Calculated properties

According to ωB97M-V/SMD//B3LYP-D4 with no outer waters, [Fe(C2H7NO)(OH)(H2O)2]+ in aqueous media (distorted trigonal bipyramidal, quintet, ligand bound by 1 alcohol OH and 1 amine N, protonated at coordinated alcohol O; ligand, in any protonation state: ethanolamine) has an IAO partial charge of Fe of 1.38 e, an intrinsic atomic orbital charge on the ethanolamine ligand of 0.21 e, a mean IAO partial charge on the H₂O ligands of 0.08 e, an intrinsic atomic orbital (IAO) charge of the hydroxo ligand of -0.75 e, an IAO charge on the most positive H of 0.436 e and a Fe spin population of 3.75.